* PrBi2O4I in P4/mmm, at 600 K: r2SCAN median mean free path of heat-carrying phonons 6.2 nm, median group velocity vg of the heat carriers 2.0 km s⁻¹, median τph (heat carriers) 4.0 ps